Simulation summary

Calculations on a surface N atom (bonded to H and 2 Si, and to Al of the adsorbate; 0.9 Å below the adsorbate-free surface's top heavy atom) beside intact adsorbed AlMe2Cl on amorphous Si3N4 with 4.3 NH2 and 4.3 NH per nm² (coverage 0.86 per nm²) with PBEsol ΔSCF on r2SCAN+rVV10 geometries (remark: its lab check passed, but had no case like this; one small patch, and a learned potential made the glass; the surface is metastable, as it has a lower form) yield a N 1s binding energy (referenced to the vacuum level of the adsorbate-free surface, calibrated to one measured line) of 402.26 eV and a N 1s CLS relative to the substrate component of 1.09 eV.
With HSE06 ΔSCF on r2SCAN+rVV10 geometries, we obtain for an N atom (in C2H6NSn; bonded to 2 C and Sn) of the adsorbed product of the step O-H* + (O)2Sn(NMe2)2* → (O)3Sn(NMe2)* + HNMe2 (earlier: Sn(NMe2)4 binds at O-H and loses NMe2 as HNMe2, then the grafted group loses NMe2 as HNMe2 to another O-H) on amorphous SiO2 with 4.1 OH per nm² (coverage 0.69 per nm²) (remark: its lab check passed, but had no case like this; one small patch, and a learned potential made the glass; the surface is metastable, as it has a lower form; the product may have lower forms) a N 1s binding energy (referenced to the vacuum level of the adsorbate-free surface, calibrated to one measured line) of 404.44 eV.